First-principles data

Ni lattice sites left vacant at random in Ni2Al3 in P-3m1, trigonal (15% of Ni sites, equivalent to 6.0 per 100 total lattice sites) was studied in DFT (PBEsol), where its typical spacing from one nickel atom to the closest other nickel atom equals 2.69 angstrom, its typical interatomic distance from nickel to the closest aluminum atom equals 2.40 angstrom and its typical spacing from one aluminum atom to the closest other aluminum atom equals 2.71 angstrom.